Computed values

1. hydroxylated (101) surface of α-cristobalite SiO2, 4.9 OH nm⁻², all single silanols, reaction O-AlMe2* + H2O + H2O → O-AlMe(OH)* + CH4 + H2O (co-reactant's ligand exchange; following O-H* + AlMe3 → O-AlMe2* + CH4; the grafted Al is bonded to one O and one OH of the surface), 1.63 nm² surface cell: RPBE//r2SCAN+rVV10 (remark: r2SCAN+rVV10 missed its lab check on barriers; other bonds change too) surface reaction barrier from the adsorbed reactant, E_act 0.35 eV
2. otherwise Cl-terminated Si(001)-(2×1), reaction CH3* + H* → CH4(g) (recombinative desorption) at the two atoms of one dimer (Si-CH3 and Si-H), 2.36 nm² supercell: rev-vdW-DF2//r2SCAN+rVV10 (remark: r2SCAN+rVV10 missed its lab check on barriers; the reference surface relaxed to a lower form) Ea 2.67 eV, reverse barrier from the adsorbed products 0.95 eV